DFT results

r²SCAN+SOC predicts that Ba2Ir3RhGa10 [Cm] (remark: doubtful: it includes the strain energy of another functional's geometry) has a ΔH_mix relative to BaIr2Ga5 (Immm) and BaRh2Ga5 (Immm) of -0.343 meV atom⁻¹.